DFT results

SSe5Sn2Zr (P3m1, No. 156) / optB86b-vdW (remark: doubtful) / harmonic average of the effective mass of holes over crystal directions 0.674 m_e